| formula | space group | system | method | EA [eV] |
|---|---|---|---|---|
| monoclinic Pt1 Se4 Sn1 | C2/m, No. 12 | freestanding sheet, 1 ML | PBE+D3(BJ) | 4.6 |